O vacancy near the interface of Hf$_{0.5}$Zr$_{0.5}$O$_2$/SiO$_2$ on the Si(001) substrate, 1.3 Å into the amorphous SiO2 from interface 4, the lower (001) face of Si against SiO2, at a site bonded to 2 Si, Fermi level at the VBM of Si, against O2 molecules
functional: DFT-r2SCAN
remark: one site in one model; not checked against measurements
formation energy (charge +2): 7.04 eV
formation energy (charge +1): 6.98 eV
formation energy (charge 0): 5.72 eV

interstitial carbon close to the interface of nitridated SiO$_2$ on the polar faces of 4H-SiC, 2.2 Å into the amorphous SiO2 from interface 2, the C face, (000-1), of 4H-SiC against nitrided SiO2, bonded to 1 O + 1 Si at charge +2, bonded to 1 O + 2 Si at charge -2, Fermi level at the VBM of 4H-SiC, against graphite
functional: DFT-r2SCAN
remark: one site in one model; includes a wider rearrangement of the stack; not checked against measurements
formation energy (charge +1): 4.08 eV
formation energy (charge 0): 4.23 eV

O_i near the interfaces of the HfO$_2$/SiO$_2$/Si(110) stack, 1.6 Å into the amorphous HfO2 from interface 3, the second interface of SiO2 with HfO2, bonded to 2 Hf + 1 O at charge 0, bonded to 3 Hf at charge -2, Fermi level at the VBM of Si, against O2 molecules
functional: DFT-HSE06
remark: one site in one model; its depth differs with its charge; not checked against measurements
formation energy (charge -1): 1.26 eV

CoCl adsorbate on Si-terminated CoSi$_2$(111) bearing 10.8 H atoms nm⁻², surface cell area 1.12 nm²
functional: RPBE//rev-vdW-DF2
remark: the same calculation in rev-vdW-DF2 missed its lab check on clean surfaces
formation energy (against Co(s), HCl(g) and H2(g)): -0.83 eV
change in adsorption energy from the clean surface (positive if weaker): 0.11 eV

rhodium monosilicide (space group Pnma), V$_{Si}$ (q = 0) center, Δμ$_i$ ≤ 0 and vacancy E$_f$ ≥ 0 as the only bounds on the rich limits, no limits from other compounds
functional: DFT-r2SCAN
remark: not checked against measurements
formation energy (Rh-rich): 1.38 eV
formation energy (Si-rich): 3.07 eV

cyclo[CCH$_2$CH$_2$CHCHCH$_2$CH$_2$CH] adsorbed on Ir (211) pre-dosed with 3.7 O per nm², surface cell area 1.09 nm²
functional: r2SCAN+rVV10//rev-vdW-DF2
remark: the same calculation in rev-vdW-DF2 missed its lab check on clean surfaces
formation energy (against CH4(g) and H2(g)): 7.00 eV
change in adsorption energy from the clean surface (positive if weaker): 1.24 eV

single As vacancy near where Al$_2$O$_3$ meets the In-terminated (001) face of InAs, 8.2 Å into the InAs from interface 2, the lower cation-terminated (001) face of InAs against Al2O3, at a site bonded to 4 In, Fermi level at the VBM of InAs, against grey As
functional: DFT-HSE06
remark: one site in one model; includes a wider rearrangement of the stack; not checked against measurements
formation energy (charge -3): 5.87 eV

TiO/TiN(100) with mixed N/Ti termination
functional: RPBE//rev-vdW-DF2
remark: the same calculation in rev-vdW-DF2 missed its lab check
formation energy (against Ti(s), H2O(g) and H2(g)): -0.19 eV

cyclo[CCHCHCHCH] adsorbed on Ru/Si-terminated CsCl-type RuSi(110) precovered with 14.4 Si per nm², surface cell area 0.97 nm²
functional: optB88-vdW//rev-vdW-DF2
remark: the same calculation in rev-vdW-DF2 missed its lab check on clean surfaces
formation energy (against CH4(g) and H2(g)): 5.69 eV
change in adsorption energy from the clean surface (positive if weaker): 0.02 eV

C replacing Si near the interface of Si$_4$O$_5$N$_2$ on Si(001), 1.5 Å into the amorphous Si4O5N2 from interface 2, at a site bonded to 1 N + 3 O, Fermi level at the VBM of Si, against graphite and Si
functional: HISS
remark: one site in one model; not checked against measurements
formation energy (charge 0): 6.88 eV

Mo(PF$_3$)$_3$(ads) on Mo$_5$Si$_3$(110) with Si termination
functional: optB88-vdW//rev-vdW-DF2
remark: the same calculation in rev-vdW-DF2 missed its lab check
formation energy (against Mo(s), HF(g), PH3(g) and H2(g)): -7.62 eV

interstitial O in amorphous In-Ga-Zn oxide (In:Ga:Zn = 2:1:2), at a site where it rests at charge 0 as a peroxide ion, with O bonded to Zn at 1.95 Å, In at 2.14 Å, and O bonded to In at 2.17 Å, In at 2.34 Å, Fermi level at the conduction band minimum, against ½O2
functional: DFT-HSE06
remark: a learned potential made the glass; not checked against measurements, and a related check on crystals missed; a single hole may be bound too weakly; one site in one model
formation energy (charge -1): 0.66 eV

Si(ads) on Mo(321) predosed with Si to 5.4 atoms per nm², surface cell area 1.11 nm²
functional: optB88-vdW//rev-vdW-DF2
remark: the same calculation in rev-vdW-DF2 missed its lab check on clean surfaces
formation energy (against SiH4(g) and H2(g)): -0.59 eV
change in adsorption energy from the clean surface (positive if weaker): 1.05 eV

SiH$_3$SiHSiH$_3$ on the Si-terminated IrSi(011) surface (axes b < a < c) with a precoverage of 5.1 F per nm², surface cell area 1.57 nm²
functional: RPBE//rev-vdW-DF2
remark: the same calculation in rev-vdW-DF2 missed its lab check on clean surfaces; a bond is so stretched that an adsorbate may be little more than its pieces; an adsorbed state may be short-lived
formation energy (against SiH4(g) and H2(g)): -0.55 eV

a P vacancy near the interface of Al2O3 on In-terminated InP(001), 1.9 Å into the InP from interface 2, the lower cation-terminated (001) face of InP against Al2O3, at a site bonded to 4 In, Fermi level at the VBM of InP, against black P
functional: HISS
remark: one site in one model; the defect moves or rebonds away from this site; includes a wider rearrangement of the stack; not checked against measurements
formation energy (charge +3): -2.22 eV
formation energy (charge +2): -0.91 eV
formation energy (charge +1): 0.38 eV

SiH$_3$SiH$_2$/CH$_3$-covered tetragonal WSi$_2$(112) (Si-terminated, 4.8 CH$_3$/nm²), surface cell area 1.24 nm²
functional: optB88-vdW//rev-vdW-DF2
remark: the same calculation in rev-vdW-DF2 missed its lab check on clean surfaces; the layer rearranges into a higher form than its reference, and a lower one may exist
formation energy (against SiH4(g) and H2(g)): 0.38 eV
change in adsorption energy from the clean surface (positive if weaker): 1.35 eV

F_i in a-In-Zn-O (In:Zn = 1:2), site where it relaxes to a fluoride ion in the -1 charge state, F coordinated to two In (2.21, 2.23 Å) and one Zn (2.33 Å), Fermi level at the CBM, referenced to ½F$_2$
functional: HSE06 (relaxed in HSE06)
remark: a learned potential made the glass; not checked against measurements; one site in one model
formation energy (charge -1): -2.97 eV

H adatom on the Ru(10$\bar{1}$5) surface with an initial CH$_3$ areal density of 7.4 nm⁻², surface cell area 1.35 nm²
functional: RPBE//rev-vdW-DF2
remark: the same calculation in rev-vdW-DF2 missed its lab check on clean surfaces
formation energy (against H2(g)): -0.25 eV
change in adsorption energy from the clean surface (positive if weaker): 0.28 eV

F on O's site in amorphous In-Ga oxide (In:Ga = 1:1), at an O site originally bonded to Ga at 1.83 Å, In at 2.09 Å, In at 2.10 Å, Fermi level at the conduction band minimum, against ½F2 and ½O2
functional: HISS
remark: a learned potential made the glass; not checked against measurements; one site in one model; includes a lasting rearrangement of the glass
formation energy (charge +1): -0.60 eV

interstitial H near the interface of Al2O3 on As-terminated GaAs(001), 1.0 Å into the GaAs from interface 2, the lower As-terminated (001) face of GaAs against Al2O3, bonded to 1 As at charge +1, bonded to 1 As at charge -1, Fermi level at the VBM of GaAs, against H2 molecules
functional: DFT-r2SCAN
remark: one site in one model; not checked against measurements
formation energy (charge +1): -0.37 eV
formation energy (charge 0): 0.37 eV
formation energy (charge -1): 0.78 eV

interstitial hydrogen in amorphous indium tungsten zinc oxide (In:W:Zn = 3:1:2), mean over 7 sites with 1 In + 1 Zn around the site, Fermi level at the conduction band minimum, against ½H2
functional: DFT-HSE06
remark: a learned potential made the glass; not checked against measurements; single trapped electrons weren't searched, and may be lower in hybrids
formation energy (charge -1, counting only the hydride at -1): 0.21 eV

interstitial H near Si$_3$N$_4$-covered polar faces of GaN, 3.7 Å into the GaN from interface 1, the Ga face, (0001), of GaN against Si3N4, bonded to 1 N at charge +1, bonded to 2 Ga at charge -1, Fermi level at the VBM of GaN, against H2 molecules
functional: DFT-HSE06
remark: one site in one model; not checked against measurements
formation energy (charge +1): -0.77 eV

Cu(P(CH3)3)Cp adsorbed on Al-terminated θ-CuAl2(001) precovered with 16.4 H per nm², 1.83 nm² cell
functional: r2SCAN+rVV10//rev-vdW-DF2
remark: the same calculation in rev-vdW-DF2 missed its lab check on clean surfaces; may include a further rebuilding of the surface
formation energy (against Cu(P(CH3)3)Cp(g)): -1.12 eV
change in adsorption energy from the clean surface (positive if weaker): 0.66 eV

gallium substituting for hafnium near the interface of amorphous HfO$_2$ on amorphous InGaZnO$_4$, 2.0 Å into the amorphous HfO2 from interface 2, at a site bonded to 6 O, Fermi level at the VBM of amorphous InGaZnO4, against α-Ga and hcp Hf
functional: HISS
remark: one site in one model; not converged with the cell's size; a hybrid's energy for a metal is a doubtful reference; not checked against measurements
formation energy (charge +1): 4.95 eV

SiCH3 adsorbed on Si-terminated NbSi2(10-12) precovered with 9.8 C per nm², lateral cell area: 1.53 nm²
functional: RPBE//rev-vdW-DF2
remark: the same calculation in rev-vdW-DF2 missed its lab check on clean surfaces; the surface itself rearranges; the layer rearranges into a lower form than its reference; the search may have missed a lower arrangement of the layer; may include a further rebuilding of the surface; the layer is metastable
formation energy (against CH4(g), SiH4(g) and H2(g)): 1.07 eV
change in adsorption energy from the clean surface (positive if weaker): 1.20 eV

missing aluminum atom near the interface of Al$_{0.25}$Ga$_{0.75}$N coherently grown on GaN(0001), 3.5 Å into the Al0.25Ga0.75N from interface 2, the N face, (000-1), of GaN against Al0.25Ga0.75N, at a site bonded to 4 N, Fermi level at the VBM of GaN, against fcc Al
functional: DFT-HSE06
remark: one site in one model; a hybrid's energy for a metal is a doubtful reference; not checked against measurements
formation energy (charge 0): 9.72 eV
formation energy (charge -1): 11.09 eV
formation energy (charge -2): 12.85 eV
formation energy (charge -3): 15.01 eV

H interstitial defect in the vicinity of the orthorhombic HfO$_2$(100)/a-SiO$_2$ interface, 4.0 Å into the orthorhombic HfO2 from interface 2, bonded to 1 O at charge +1, bonded to 3 Hf at charge -2, Fermi level at the VBM of orthorhombic HfO2, against H2 molecules
functional: HISS
remark: one site in one model; the H stays a proton, with its electrons on the stack's own atoms; not checked against measurements
formation energy (charge 0): 2.60 eV

an O vacancy near the interface of amorphous Al2O3 on monolayer MoS2, 2.1 Å into the amorphous Al2O3 from interface 1, at a site bonded to 3 Al, Fermi level at the VBM of monolayer MoS2, against O2 molecules
functional: HSE06+D3(BJ)
remark: one site in one model; a nearby site is lower; a lower state of another sort isn't counted; includes a wider rearrangement of the stack; not converged with the cell's size; an unsure charge correction; a lower structure may be missing; not checked against measurements
formation energy (charge +2): 1.66 eV

Ta((CH3)3CN)(N(CH3)2) adsorbed on Al-terminated Al3Ta(110) precovered with 17.2 Al per nm², 1.4 nm² cell
functional: rev-vdW-DF2
remark: this method missed its lab check on clean surfaces; the surface itself rearranges
formation energy (against Ta(s), CH4(g), NH3(g) and H2(g)): 3.60 eV
change in adsorption energy from the clean surface (positive if weaker): 0.64 eV

interstitial B atom in the vicinity of the SiO$_2$/Si$_3$N$_4$ interface, 1.1 Å into the amorphous Si3N4 from interface 2, bonded to 1 N + 2 O at charge +3, bonded to 1 N + 1 O + 1 Si at charge -1, Fermi level at the VBM of amorphous Si3N4, against α-rhombohedral B
functional: HISS
remark: one site in one model; includes a wider rearrangement of the stack; not converged with the cell's size; not checked against measurements
formation energy (charge -1): 5.02 eV

Ga vacancy near the interface of coherently strained Al$_{0.5}$Ga$_{0.5}$N on GaN(0001), d = 3.6 Å into GaN from interface 1, the (0001) (Ga-polar) face of GaN against Al$_{0.5}$Ga$_{0.5}$N, 4-fold N coordination, Fermi level at the GaN valence-band maximum, vs. α-Ga
functional: HISS
remark: one site in one model; the defect moves or rebonds away from this site; a hybrid's energy for a metal is a doubtful reference; not checked against measurements
formation energy (charge +3): 4.96 eV
formation energy (charge +2): 6.36 eV

O_i point defect near the interface of a-La$_2$O$_3$ on a-SiO$_2$, depth 5.3 Å in a-La$_2$O$_3$ from interface 1, q = +2: 3 La and 1 O neighbours, q = -2: 4 La neighbours, E$_F$ = E$_{VBM}$(a-La$_2$O$_3$), referenced to gas-phase O$_2$
functional: DFT-HSE06
remark: one site in one model; not checked against measurements
formation energy (charge +2): -2.85 eV
formation energy (charge +1): -0.96 eV
formation energy (charge 0): -0.25 eV